First-principles data

Crystal; Space group; System; Functional; Remark; Mean biaxial stress (tension positive) [GPa]
PbGe5; P21, #4; +2% biaxial strain in the (001) plane; DFT-PBE; -; 1.763
zinc oxide; P4/mmm, #123; +2.4% biaxial strain in the (001) plane; DFT (LDA); doubtful; 12.73